Computed values

At the PBEsol + Landauer transport level, the (448̄3) TB in TaN (WC structure) (remark: the same calculation in r2SCAN missed its lab check on pure metals' clean boundaries; a lower structure may exist; sensitive to the cell, as the crystal has few channels; its magnetic state is unsure) shows an area-normalized resistance of 39.8 fΩ m², a mean electron reflection probability of 63.7 % and a Landauer–Büttiker conductance per unit area of 0.01600 ×10¹⁵ S/m². At the LAK + Landauer transport level, the symmetric tilt grain boundary in hcp Hf with tilt axis [12̄10] and grain boundary plane (303̄2) (remark: the same calculation in r2SCAN missed its lab check) shows an area-normalized resistance of 2.95 fΩ m², a mean electron reflection probability of 60.0 % and a Landauer–Büttiker conductance per unit area of 0.2034 ×10¹⁵ S/m². According to LAK + Landauer transport, the fcc Rh(001) / 6.9 F atoms per nm² / fcc Rh(001) junction (listed from the bottom up, close-packed rows parallel) (remark: the same calculation in r2SCAN missed its lab check on sharp joins of pure metals; an idealized interface) has an area-normalized resistance of 0.370 fΩ m², a mean electron reflection probability of 47.1 % and a Landauer–Büttiker conductance per unit area of 1.273 ×10¹⁵ S/m². According to PBEsol + Landauer transport, the hcp Ti(0001) / Al-terminated θ-CuAl2(110) junction (listed from the bottom up, matched at 3:1 surface cells, strained by up to 3%, close-packed rows parallel) (remark: the same calculation in r2SCAN missed its lab check on sharp joins of pure metals; an idealized interface; a layer is distorted or partly rebuilt; may not be converged; its magnetic state is unsure) has an area-normalized resistance of 5.82 fΩ m² and a Landauer–Büttiker conductance per unit area of 0.1423 ×10¹⁵ S/m².